Calculations on iPrOH adsorbed on bare Rh(111) (coverage 1.01 per nm², intact) with rev-vdW-DF2 (remark: the same calculation in r2SCAN+rVV10 missed its lab check) yield an E_ads (negative for stable adsorption) of -0.83 eV.